compound; symmetry; functional; result
Nb₅Si₃; I4/mcm; DFT (r2SCAN); "300 K resistivity of 8-nm-wide square nanowires from r2SCAN, corrected for spin-orbit interaction where applicable 42.9 uOhm cm; electron mean free time in the Drude model at room temperature 13.8 fs; phonon-limited resistivity at 77 K from the Ziman formula (r2SCAN, including any spin-orbit correction) 2.73 uOhm cm; r2SCAN plasma frequency 3.73 eV; (1/ρ)(dρ/dT) of the phonon-limited resistivity at room temperature in r2SCAN with any SOC correction 0.388 % per K; resistivity along the most resistive direction divided by that along the least resistive (r²SCAN, any spin-orbit correction included) 1.09"
C₂TiV₂; Immm; DFT (r2SCAN); "300 K resistivity of 8-nm-wide square nanowires from r2SCAN, corrected for spin-orbit interaction where applicable 22.3 uOhm cm; Drude relaxation time at room temperature (r2SCAN, with any spin-orbit correction) 21.6 fs; phonon-limited resistivity at 77 K from the Ziman formula (r2SCAN, including any spin-orbit correction) 1.17 uOhm cm; plasma frequency (r2SCAN, with any SOC correction) 3.65 eV; phonon-limited (1/ρ)(dρ/dT) at room temperature 0.468 % per K; resistivity along the most resistive direction divided by that along the least resistive (r²SCAN, any spin-orbit correction included) 3.29"